Computed values

crystal; symmetry; theory; remark; result
AlGa3N4(010) [wurtzite (11-20)] on tantalum pentoxide (110); -; r2SCAN+rVV10; -; "ideal work of separation (W_sep) 1.44 J m⁻²; shortest nearest-neighbour distance across the interface 1.88 angstrom; interface dipole barrier 0.563 eV"
Fd-3m MgCu2(100) on R-3m Bi2Se3(0001), fit 2; -; r2SCAN+rVV10; -; "shortest nearest-neighbour distance across the interface 2.41 angstrom; interface dipole barrier -1.48 eV"
trigonal lanthanum oxide (01-11) on magnesium silicon nitride (010); -; r2SCAN+rVV10; -; "ideal work of separation (W_sep) 1.90 J m⁻²; shortest nearest-neighbour distance across the interface 1.68 angstrom; interface dipole barrier -1.03 eV"
Y2MoO6(100) on calcium fluoride (110); -; r2SCAN+rVV10; -; "ideal work of separation (W_sep) 0.891 J m⁻²; shortest nearest-neighbour distance across the interface 2.19 angstrom; interface dipole barrier 1.98 eV"
P42/mnm CoF2(100) on P-3m1 CaMg2Bi2(0001); -; r2SCAN+rVV10 with HSE06 band edges; -; "valence band offset of CoF2 with respect to CaMg2Bi2 -3.63 eV; conduction band offset of CoF2 with respect to CaMg2Bi2 0.768 eV"
Nb4AlC3(0001) on copper(111); -; r2SCAN+rVV10; -; "ideal work of separation (W_sep) 4.16 J m⁻²; shortest nearest-neighbour distance across the interface 2.52 angstrom; CPD -0.285 eV"
film of MgSe2(110) on tetragonal zirconia(100); -; r2SCAN+rVV10 with HSE06 band edges; -; "valence band offset of MgSe2 with respect to ZrO2 2.71 eV; conduction band offset of MgSe2 with respect to ZrO2 -0.321 eV"
Cmc21 Y3GaO6(110) on Fdd2 TiP2S6(110); -; r2SCAN+rVV10 with HSE06 band edges; -; "valence band offset of Y3GaO6 with respect to TiP2S6 0.518 eV; conduction band offset of Y3GaO6 with respect to TiP2S6 3.63 eV"
tantalum(V) nitride (001) on barium fluoride (110); -; r2SCAN+rVV10; -; "ideal work of separation (W_sep) 1.04 J m⁻²; shortest nearest-neighbour distance across the interface 2.04 angstrom; interface dipole barrier 2.47 eV"
film of antimony trisulfide (100) on rhombohedral barium titanate (11-20); -; r2SCAN+rVV10 with HSE06 band edges; -; "valence band offset of Sb2S3 with respect to BaTiO3 1.71 eV; conduction band offset of Sb2S3 with respect to BaTiO3 -0.170 eV"
Fm-3m ScSb(100) on Pbcn AlTaO4(010); -; r2SCAN+rVV10 with HSE06 band edges; this method failed a lab check: a barrier's change between two metals on one substrate; "barrier height Φ_Bn 0.575 eV; barrier height Φ_Bp 4.41 eV"
TaMoN(001) on potassium magnesium fluoride (100); -; r2SCAN+rVV10; -; "shortest nearest-neighbour distance across the interface 2.36 angstrom; interface dipole barrier 0.567 eV"
In0.125Al0.875Sb/GaSb on GaSb(110); -; HSE06 + spin-orbit coupling; -; "conduction band offset of GaSb with respect to In0.125Al0.875Sb -0.350 eV; valence band offset of In0.125Al0.875Sb with respect to GaSb -0.300 eV; calculated band gap of In0.125Al0.875Sb 1.24 eV; calculated band gap of GaSb 0.593 eV"
zinc thioaluminate (110) on cubic cadmium sulfide (110); -; r2SCAN+rVV10; -; "ideal work of separation (W_sep) 0.562 J m⁻²; shortest nearest-neighbour distance across the interface 2.25 angstrom; interface dipole barrier -0.0482 eV"
P-3m1 SrMg2Sb2(0001) on Pm-3m BaSnO3(100), fit 2; -; r2SCAN+rVV10 with HSE06 band edges; -; "valence band offset of SrMg2Sb2 with respect to BaSnO3 2.86 eV; conduction band offset of SrMg2Sb2 with respect to BaSnO3 1.57 eV"
silver aluminum sulfide (101) on CaNb2O4(100); -; r2SCAN+rVV10; -; "ideal work of separation (W_sep) 1.03 J m⁻²; shortest nearest-neighbour distance across the interface 2.50 angstrom; interface dipole barrier 0.895 eV"
F-43m InP(110) on Amm2 BaTiO3(010); -; r2SCAN+rVV10 with HSE06 band edges; -; "valence band offset of InP with respect to BaTiO3 3.05 eV; conduction band offset of InP with respect to BaTiO3 0.917 eV"
P63/mmc Ru(10-10) on R-3c CaCO3(10-14); -; r2SCAN+rVV10 with HSE06 band edges; this method failed a lab check: a barrier's change between two metals on one substrate; "barrier height Φ_Bn 3.41 eV; barrier height Φ_Bp 3.72 eV"
ZnMg2Se2S; Cmc21, no. 36; derived from HSE06 and from an estimate of the branch point (r2SCAN); -; shifted CNL position E_CNL − E_C -1.390 eV
film of potassium tantalate (100) on InGaN2(100) [wurtzite (11-20)]; -; r2SCAN+rVV10 with HSE06 band edges; -; "valence band offset of KTaO3 with respect to InGaN2 -2.52 eV; conduction band offset of KTaO3 with respect to InGaN2 -0.689 eV"
In0.125Ga0.875P/In0.5Al0.125Ga0.375P interface grown on GaAs(001); -; HSE06 + spin-orbit coupling; -; "conduction band offset of In0.5Al0.125Ga0.375P with respect to In0.125Ga0.875P 0.116 eV; valence band offset of In0.125Ga0.875P with respect to In0.5Al0.125Ga0.375P 0.173 eV; calculated band gap of In0.125Ga0.875P 1.77 eV; calculated band gap of In0.5Al0.125Ga0.375P 2.05 eV"
iridium(111)/KNdTe2(0001) contact; -; r2SCAN+rVV10 with HSE06 band edges; "this method failed a lab check: a barrier's change between two metals on one substrate; 4f levels left out"; "barrier height Φ_Bn 1.77 eV; barrier height Φ_Bp -0.185 eV"
calcium fluoride (110) on potassium auride oxide (110); -; r2SCAN+rVV10; -; "ideal work of separation (W_sep) 0.582 J m⁻²; shortest nearest-neighbour distance across the interface 2.29 angstrom; interface dipole barrier 1.88 eV"
Fm-3m NiO(100) on R-3m CuFeO2(01-12); -; r2SCAN+rVV10; -; "ideal work of separation (W_sep) 1.86 J m⁻²; shortest nearest-neighbour distance across the interface 1.94 angstrom; interface dipole barrier -0.759 eV"
P4/mmm CoPt(001) on Fd-3m ZnRh2O4(100); -; r2SCAN+rVV10 with HSE06 band edges; this method failed a lab check: a barrier's change between two metals on one substrate; "barrier height Φ_Bn 1.51 eV; barrier height Φ_Bp 1.43 eV"
Al; Fm-3m; r²SCAN; -; magnetic moment per atom 0.00 μB per atom
gold(I) bromide (001) on sodium fluoride (100), fit 2; -; r2SCAN+rVV10; -; "ideal work of separation (W_sep) 0.171 J m⁻²; shortest nearest-neighbour distance across the interface 3.11 angstrom; interface dipole barrier 0.268 eV"
yttrium phosphide (100)/MgMoN2(10-12) contact; -; r2SCAN+rVV10 with HSE06 band edges; this method failed a lab check: a barrier's change between two metals on one substrate; "barrier height Φ_Bn 1.11 eV; barrier height Φ_Bp 0.165 eV"
CoFeB2; Pmc21, no. 26; r²SCAN; the magnetic order is undecided; "maximum atomic magnetic moment μ_max 1.76 μB; magnetic polarization J 0.00 T; magnitude of the spin polarisation of the Fermi-level density of states 0.00 %; FM stabilisation energy against the most favourable competing order -3 meV per magnetic atom"
CuAl(11-2) on cubic cadmium selenide (110); -; r2SCAN+rVV10; -; "shortest nearest-neighbour distance across the interface 2.40 angstrom; interface dipole barrier -0.338 eV"
Pm-3n Nb3Pt(100) on I-43d Sc4C3(100); -; r2SCAN+rVV10; -; shortest nearest-neighbour distance across the interface 2.11 angstrom
Cu3Au(111) on C-terminated tungsten carbide (0001) (tungsten carbide structure); -; r2SCAN+rVV10; -; "separation work 3.62 J m⁻²; adhesion energy W_ad (capped at twice the metal's surface energy) 3.26 J m⁻²; contact angle 0 deg; interfacial separation 1.57 angstrom"